Task: estimate the PBE0-D3(BJ)//ωB97X-D3(BJ) result for dissociative ionization of gaseous SbHCl into SbCl + H⁺ + 2 e⁻ by electron impact (remark: not checked against measurements).
Answer: minimum energy thermochemically required for the reaction at 0 K 16.09 eV

Task: estimate the PBE0-D3(BJ)//ωB97X-D3(BJ) result for the RhClBr + Br⁻ channel of DEA to gaseous RhClBr2 (remark: not checked against measurements; a ground state's spin is unsure).
Answer: minimum energy thermochemically required for the reaction at 0 K -1.60 eV

Task: estimate the r2SCAN-D4//ωB97X-D3(BJ) result for the gas-phase ion-pair formation e⁻ + AsH2(OtBu) → AsH2⁻ + OtBu⁺ (rearranged) + e⁻ (remark: not checked against measurements).
Answer: minimum energy thermochemically required for the reaction at 0 K 7.35 eV

Task: estimate the ωB97M-V//ωB97X-D3(BJ) result for the SnI2 + Br⁻ channel of DEA to gaseous SnBrI2 (remark: not checked against measurements).
Answer: minimum energy thermochemically required for the reaction at 0 K -1.68 eV

Q: What does CCSD(T)//ωB97X-D3(BJ) give for the gas-phase dissociative ionization e⁻ + Se(iPr)Cl → Se(iPr)⁺ + Cl + 2 e⁻ (remark: not checked against measurements)?
A: The minimum energy thermochemically required for the reaction at 0 K is 11.23 eV.

Q: What does PBE0-D3(BJ)//ωB97X-D3(BJ) give for the gas-phase ion-pair formation e⁻ + HfCl4(SMe2) → HfCl4⁻ + Me2S⁺ + e⁻ (remark: not checked against measurements)?
A: The minimum energy thermochemically required for the reaction at 0 K is 8.12 eV.

Task: estimate the PBE0-D3(BJ)//ωB97X-D3(BJ) result for dissociative electron attachment to gas-phase CH3CHF2 producing CHF2⁻ and CH3 (parent molecule: 1,1-difluoroethane) (remark: not checked against measurements).
Answer: minimum energy thermochemically required for the reaction at 0 K 3.51 eV

Q: What does PBE0-D3(BJ)//ωB97X-D3(BJ) give for the gas-phase DEA channel Ni(CO) + e⁻ → Ni⁻ + CO (remark: not checked against measurements; the double hybrid and the other functionals disagree)?
A: The minimum energy thermochemically required for the reaction at 0 K is 0.39 eV.

Q: What does ωB97M-V//ωB97X-D3(BJ) give for the gas-phase dissociative ionization e⁻ + Ru(EtCp)Me(CO) → Ru(EtCp)Me + CO⁺ + 2 e⁻ (remark: not checked against measurements)?
A: The minimum energy thermochemically required for the reaction at 0 K is 15.99 eV.

Q: What does ωB97M-V//ωB97X-D3(BJ) give for the gas-phase electron-impact dissociative ionization LaCl3(OH2) + e⁻ → H2O⁺ + LaCl3 + 2e⁻ (remark: not checked against measurements)?
A: The minimum energy thermochemically required for the reaction at 0 K is 13.49 eV.

Q: What does B2GP-PLYP-D3(BJ)//ωB97X-D3(BJ) give for the gas-phase ion-pair dissociation e⁻ + AsHBr2 → AsBr2⁺ + H⁻ + e⁻ (remark: not checked against measurements)?
A: The minimum energy thermochemically required for the reaction at 0 K is 10.49 eV.

Task: estimate the B2GP-PLYP-D3(BJ)//ωB97X-D3(BJ) result for the gas-phase dissociative electron attachment e⁻ + GeMe3F → GeMe3⁻ + F (remark: not checked against measurements).
Answer: minimum energy thermochemically required for the reaction at 0 K 4.60 eV

Task: estimate the r2SCAN-D4//ωB97X-D3(BJ) result for the reaction BCl2(OH2)(g) + e⁻ → BCl(OH2)⁻(g) + Cl(g) (remark: not checked against measurements).
Answer: minimum energy thermochemically required for the reaction at 0 K 3.48 eV

Task: estimate the r2SCAN-D4//ωB97X-D3(BJ) result for the Mo(OH)⁺ + OH⁻ channel in the electron-impact ion-pair dissociation of gas-phase Mo(OH)2 (remark: not checked against measurements).
Answer: minimum energy thermochemically required for the reaction at 0 K 10.34 eV

Q: What does CCSD(T)//ωB97X-D3(BJ) give for the reaction MoHF4(g) + e⁻ → MoF4⁻(g) + H(g) (remark: not checked against measurements)?
A: The minimum energy thermochemically required for the reaction at 0 K is -0.73 eV.

Q: What does B2GP-PLYP-D3(BJ)//ωB97X-D3(BJ) give for the gas-phase ion-pair formation e⁻ + PMe2(OSiMe3) → PMe(OSiMe3)⁺ + CH3⁻ + e⁻ (remark: not checked against measurements)?
A: The minimum energy thermochemically required for the reaction at 0 K is 9.82 eV.